DFT results

With r²SCAN+SOC, we obtain for Sr2YPaAs4 (P2/m) a spin-orbit-induced spin splitting in the valence band of 0.00 meV, a valence-band spin-splitting strength αv of 0.00 eV Å, a conduction-band spin splitting Δc of 0.00 meV and a coefficient α of the linear-in-k spin splitting in the conduction band of 0.00 eV Å. With r²SCAN+rVV10, we obtain for Fr2ZrBr6 (Fm-3m) a m*_DOS (electrons) of 5.7 m0, a CB effective density of states at room temperature of 3.4e+20 cm⁻³, an energy offset of the second conduction band from the first of 0.00 eV, a hole effective mass of 1.8 m0, a density-of-states mass md* for holes of 7.1 m0 and a valence-band effective DOS at room temperature of 4.7e+20 cm⁻³.